Computed values

Crystal & Space group & Case & Theory & Remark & V/N [A^3/atom] \\
\hline
KNa$_{2}$Cl$_{3}$ & Immm, No. 71 & +3% uniaxial strain parallel to [100] & LDA & - & 23 \\
HfPI & P3m1 & - & PBE+D3(BJ) & doubtful & 26 \\